Task: estimate the r²SCAN+U result for Ba6Co11Ga2O26 (P-3m1, trigonal).
Answer: NV (300 K) 8.2e+20 cm^-3, spacing between the uppermost valence band and the next one of like spin 0.00 eV and separation of the valence-band edges of the two spin channels 0.12 eV

Q: What does r²SCAN+rVV10 give for CsTlSe (P4/nmm)?
A: The hole eff. mass (ab plane) is 1.0 mₑ and the c-axis hole effective mass is 9.5 mₑ.

Q: What does r²SCAN give for SrRuO4 (I41/a, tetragonal)?
A: The stiffness matrix element C11 is 120 GPa, the stiffness matrix element C12 is 65.7 GPa, the stiffness matrix element C13 is 47.8 GPa, the stiffness matrix element C33 is 103 GPa, the stiffness matrix element C44 is 23.6 GPa and the stiffness matrix element C66 is 40.8 GPa.

Q: What does r²SCAN give for CsLiCdO2 (C2/m, monoclinic)?
A: The average volume per atom is 17 A^3/atom.

Q: What does r²SCAN give for YScRhCu (F-43m, cubic)?
A: The Y 4d orbital occupancy per atom is 2.3, the normalized first moment of the occupied Y 4d projected density of states about EF is -2.41 eV, the Sc 3d orbital occupancy per atom is 1.7, the normalized first moment of the occupied Sc 3d projected density of states about EF is -2.08 eV, the Rh 4d orbital occupancy per atom is 8.4 and the normalized first moment of the occupied Rh 4d projected density of states about EF is -2.58 eV.

Task: estimate the r²SCAN result for KEu2CuS6 (Fddd).
Answer: logarithmic volume derivative of the magnetic moment 0.09 and bulk modulus under hydrostatic loading 25.0 GPa

Task: estimate the r²SCAN result for Sr3Cu8Zn3 (Immm).
Answer: unscreened plasma energy of the conduction electrons 4.35 eV, smallest eigenvalue of the unscreened plasma frequency tensor 2.52 eV, lowest-energy plasmon 10.57 eV, −ε′/ε″ (633 nm) 1.2, solar absorptance of an opaque sample 29 % and light transmittance τv of a 10 nm layer 40 %

Task: estimate the r²SCAN result for Y4IrSeS2 (P2/m).
Answer: average volume per atom 23 A^3/atom

Task: estimate the r²SCAN result for Mg4Ag3In2 (C2/m, monoclinic).
Answer: ρλ product along the least favorable axis 13.3 ×10⁻¹⁶ Ω m²

Q: What does r²SCAN give for Nb2SnC (C2/m, monoclinic)?
A: The C 2p orbital occupancy per atom is 3.2 and the normalized first moment of the occupied C 2p projected density of states about EF is -4.75 eV.

Task: estimate the r²SCAN result for La2CoCuAg (P21/m, monoclinic).
Answer: ΔHf -0.1 eV/atom

Task: estimate the r²SCAN result for VIr7 (Fm-3m, cubic).
Answer: site-projected magnetic moment of V 0.84 Bohr magnetons